The V_{Al}-Ga_{Al} complex in theta-Al2O3 [C2/m] (charge -2, spin 1/2, on the Al site with 4 O at a mean 1.77 Å and the Al site with 4 O at a mean 1.77 Å, about C1 symmetry, nucleus: Al with 6 O at 1.81 to 2.09 Å, part of the defect, 6.33 Å from the atom with the most spin) was studied in r²SCAN on HSE06 geometries, where its ²⁷Al C_Q equals -11.0 MHz and its N↑ − N↓ in the atom's Voronoi cell equals 0.000 electrons.
The Mg_{Al}-Hf_{Al} complex in wurtzite AlN [P63mc] (charge -1, spin 1/2, about Cs symmetry, nucleus: Al with 4 N at 1.89 to 1.93 Å, 2.98 Å from the atom with the most spin, mean of 2 alike) was studied in DD-PBE0 on HSE06 geometries, where its ²⁷Al C_Q equals -1.50 MHz and its N↑ − N↓ in the atom's Voronoi cell equals 0.123 electrons.